Calculated properties

RhYGe2 (100) (#71) was studied in r2SCAN, where its workfunction equals 4.28 eV.

In experiments on ZnWO4 (P2/c), the density is 7.87 g/cm³. Within HSE06+D3, monoclinic zinc tungstate is found to have a theoretical E_g (direct) of 4.56 eV, a theoretical band-gap energy (incl. SOC) of 4.52 eV, a ρ_calc of 8.03 g/cc and an energy above the convex hull of competing phases of -51 meV per atom.